DFT results

formula  space group  method  density [g/cm³]  energy above competing phases [meV/atom]  cohesive energy [eV/atom]  states at Fermi level [per eV per atom]
LaHfFe<sub>2</sub>  Pmm2, no. 25  DFT-r2SCAN  8.63  209  4.89  0.81
Cu5NiAl6Se12  Pmm2  DFT-r2SCAN  4.79  31  3.89  0.03